DFT results

cubic Tc-Ni compound Tc3Ni (Pm-3m) was studied in MACE-MPA-0 (machine-learned potential), where its S-wave velocity of the polycrystalline material equals 3.297 km/s and its elastic-constant Debye temperature T_D equals 462.3 K.